LAK with a full core hole on r2SCAN geometries run on InGaZnO4 (amorphous), O atom (neighbours Zn at 1.94 Å (which has 4 O), In at 2.07 Å (6 O), In at 2.18 Å (6 O), In at 2.34 Å (6 O); 3.59 Å from the defect) at an O vacancy (charge +2; the missing O was bonded to 2 Ga and 1 Zn; nearest metals Zn at 1.9 Å, Ga at 2.1 Å, Ga at 2.7 Å, In at 3.6 Å and Ga at 3.8 Å), broadening of 1 eV, energy axis shifted so the ZnO peak matches experiment (remark: not checked against measurements; a learned potential made the glass; includes a lasting rearrangement of the glass) finished: σ_peak (O K-edge absorption, 1st of 4 peaks) = 0.97 Mb, maximum cross-section σ_max of O K-edge absorption peak 2 of 4 = 0.90 Mb, oxygen K-edge X-ray absorption cross section at peak 3 of 4 = 0.67 Mb, O K-edge absorption cross section at the 4th of 4 peaks = 0.38 Mb